DFT results

With HSE06 on r2SCAN geometries, we obtain for a Ga atom (bonded to 5 O; 2.69 Å from the defect) at an O vacancy (charge +2; the missing O was bonded to 1 Ga and 2 Zn; nearest metals Zn at 2.2 Å, Zn at 2.4 Å, Ga at 2.5 Å, Ga at 2.7 Å and Ga at 2.7 Å) in amorphous InGaZnO4 quenched at 270 K/ps (remark: such values missed their lab check; a learned potential made the glass; includes a lasting rearrangement of the glass) a quadrupole coupling C_Q of ⁷¹Ga of 16.9 MHz.